PBEsol run on H-terminated Si(001)-(2×1), band of the scissor of SiH2 bonded to two Si (2 modes per cell) at the reacting site before the step H* + H* → H2(g) (with both atoms from the first of two neighbouring top atoms that aren't dimerised (SiH-H and SiH-H); each site atom also has an outer H), lateral cell size 2.4 nm² (remark: not checked against measurements) finished: IR band intensity per simulation cell (electric field along the surface normal) = 20 km/mol